First-principles data

rhombohedral VMg₄O₅ in R-3m, #166, double counting: following, bands: r2scan, kelvin: 600 | r2SCAN+DMFT at 600 K, paramagnetic | paramagnetic bandgap Eg calculated with DMFT 3.31 eV | max. long-lived local moment mz (DMFT, PM phase) 2.89 μB | largest instantaneous local magnetic moment along one axis from DMFT 2.96 μB
orthorhombic Mn₂SrF₆ in Pnma, #62, double counting: following, bands: pbesol, kelvin: 600 | PBEsol+DMFT at 600 K, paramagnetic | paramagnetic bandgap Eg calculated with DMFT 6.08 eV | max. long-lived local moment mz (DMFT, PM phase) 4.92 μB | largest instantaneous local magnetic moment along one axis from DMFT 4.93 μB